Calculated properties

With r²SCAN, we obtain for CuGeSr [P-6m2] a current spin polarization (I_maj − I_min)/(I_maj + I_min) of 0.00 %, a minimum plasma energy ħω_p over all directions of 2.18 eV, an ω_p (maximum over directions) of 5.58 eV, a resistivity–MFP product of 14.7 10⁻¹⁶ Ω m², a ρ_0λ along the optimal transport axis of 11.3 10⁻¹⁶ Ω m² and a resistivity–mean free path product along the least favorable axis of 38.1 10⁻¹⁶ Ω m². With r²SCAN+rVV10, we obtain for Cd3SeTe2 [Cc] a net spin moment of 0.00 μ_B/atom.